Computed values

crystal & space group & case & theory & remark & 200 K lattice thermal conductivity [W/(m·K)] & 400 K lattice thermal conductivity [W/(m·K)] & 600 K lattice thermal conductivity [W/(m·K)] \\
\hline
4H-SiC & P63mc & Pt on Si's site, 4H polytype, hexagonal (h) Si site, charge +2, no free-carrier scattering, 1e20 defects/cm³, averaged over directions & PBEsol (partly with r²SCAN force constants) + T-matrix and Boltzmann transport & the same calculation in r2SCAN missed its lab check on dopants that give free carriers; the defect's scattering is probably a little low; from a small supercell, whose images affect the defect strongly & 168 & 104 & 77.7 \\